DFT results

* pristine monoclinic HfO2(-111), etch step *HfF + HF(g) → *HfF-F + H (on 1 O) (HF splitting its H-F bond; once the site has reacted with 1 HF), 1.31 nm² surface cell: r2SCAN+rVV10 (remark: the saddle covers only a later part of the step) Hf-F distance at the transition state (a bond that the reaction forms) 2.70 Å, F-H distance at the transition state (a bond that the reaction breaks) 1.91 Å, lower bound on the transition state's imaginary frequency 85 cm-1
* 4H-carborundum [#186], Cl_C-V_Si associate, 4H polytype, charge 0, spin 1/2, on the hexagonal site of C and the quasi-cubic site of Si, about C1 symmetry, nucleus: Si with 4 C at 1.84 to 1.90 Å, 1.84 Å from the atom with the most spin, the lower in isotropic coupling's size of 2 such: DD-PBE0 on HSE06 geometries (remark: the isotropic part lacks core polarization) isotropic ²⁹Si hyperfine coupling a 24.7 MHz, axial ²⁹Si hyperfine coupling b (A∥ = a + 2b) -1.11 MHz